First-principles data

Within r2SCAN+rVV10, IrPrBr (space group P-3m1) is found to have a G of 18 GPa and an elastic modulus of 48 GPa.

Within r2SCAN meta-GGA, Pd5PbSe2 (space group I4/mmm) is found to have a G of 21 GPa and an elastic modulus of 52 GPa.

Within r2SCAN meta-GGA, LuScN2 (space group R-3m) is found to have a G of 158 GPa and an elastic modulus of 375 GPa.

Ca5Au4 (space group P21/c) was studied in r2SCAN meta-GGA, where its G equals 17 GPa and its elastic modulus equals 45 GPa.